formula & system & functional & remark & shortest adsorbate–surface N–W distance [Å] \\
\hline
Sn(NMe2)4 adsorbed on bare W(110) & coverage 0.88 per nm², intact & rev-vdW-DF2 & at best metastable, as a reacted form is lower in r2SCAN+rVV10 & 2.23 \\